Formula; System; Functional; Remark; Result
reaction Rh(C2H4)2(acac)* → Rh(C2H4)2* + acac* on Rh(111) precovered with 10.2 H per nm²; 1.57 nm² cell, acac: acetylacetonate; harmonic transition-state theory on r2SCAN+rVV10//rev-vdW-DF2; "the same calculation in rev-vdW-DF2 missed its lab check on clean surfaces' barriers; the slab's lower magnetic state isn't used; may be too fast, as any rise to the separated fragments isn't counted"; "log₁₀ of the forward rate constant kf (s⁻¹) at 200 °C 7.7; log₁₀ of the forward rate constant kf (s⁻¹) at 300 °C 8.8; log₁₀ of the forward rate constant kf (s⁻¹) at 400 °C 9.5"
the reaction CCHCHCO* → CCHCHC* + O* on Ir(100); -; harmonic transition-state theory on RPBE//rev-vdW-DF2; -; "log₁₀ of the forward rate constant kf (s⁻¹) at 200 °C -1.5; log₁₀ of the forward rate constant kf (s⁻¹) at 300 °C 0.9; log₁₀ of the forward rate constant kf (s⁻¹) at 400 °C 2.7; log10 of the reverse rate constant in s⁻¹ at 300 °C, per site at unit coverages 3.3"
the reaction Ru(C6H6)(chd)* + O* → Ru(C6H6)* + cyclo[CH(O)CH2CH2CHCHCH]* on Ru(10-15); chd: 1,3-cyclohexadiene; harmonic transition-state theory on r2SCAN+rVV10//rev-vdW-DF2; "the same calculation in rev-vdW-DF2 missed its lab check on barriers; an adsorbate's ring lies on the surface, and has nearly left its metal; only an estimate, as no saddle converged"; "base-10 logarithm of the per-site forward rate constant in s⁻¹ at 200 °C and unit coverages -9.8; base-10 logarithm of the per-site forward rate constant in s⁻¹ at 300 °C and unit coverages -5.6; base-10 logarithm of the per-site forward rate constant in s⁻¹ at 400 °C and unit coverages -2.7"
NH3* + F* → NH2* + HF* on Al-terminated NiAl(100); -; harmonic transition-state theory on rev-vdW-DF2; "this method missed its lab check on barriers; a lower minimum lies just before the saddle; a reactant or product has no intact minimum"; "base-10 logarithm of the per-site forward rate constant in s⁻¹ at 200 °C and unit coverages -6.3; base-10 logarithm of the per-site forward rate constant in s⁻¹ at 300 °C and unit coverages -3.2; base-10 logarithm of the per-site forward rate constant in s⁻¹ at 400 °C and unit coverages -0.9"
dissociation of adsorbed BHOC(CH3)(CHC(CH3)(O)) into adsorbed BOC(CH3)(CHC(CH3)(O)) and an adsorbed H atom on the (111) surface of Mo; -; harmonic transition-state theory on RPBE//rev-vdW-DF2; -; "log₁₀ of the forward rate constant kf (s⁻¹) at 200 °C 11.9; log₁₀ of the forward rate constant kf (s⁻¹) at 300 °C 12.2; log₁₀ of the forward rate constant kf (s⁻¹) at 400 °C 12.3; log10 of the reverse rate constant in s⁻¹ at 300 °C, per site at unit coverages 10.4"